At the harmonic transition-state theory on RPBE//rev-vdW-DF2 level, the reaction Cu(dmap)2* + H* → Cu(dmap)* + Hdmap* on Al-terminated θ-CuAl2(001) (Hdmap: 1-dimethylamino-2-propanol, dmap: 1-dimethylamino-2-propoxide) (remark: a bond is so stretched that an adsorbate may be little more than its pieces) shows a base-10 logarithm of the per-site forward rate constant in s⁻¹ at 200 °C and unit coverages of -0.1, a base-10 logarithm of the per-site forward rate constant in s⁻¹ at 300 °C and unit coverages of 2.2 and a base-10 logarithm of the per-site forward rate constant in s⁻¹ at 400 °C and unit coverages of 3.8.